DFT results

Rh3Co4 (space group R-3m), (11-20) surface, 3.9 Å film by r2SCAN+rVV10 -> E_surf 2.69 J/m2
monoclinic In2Ag2S3Se (space group C2), tellurium substituting for sulfur (site 1 of 2), 1 of 12 replaced by N12-SX -> calculated widest gap in the density of states around E_F 1.271 eV, calculated energy gap between occupied and unoccupied states 1.271 eV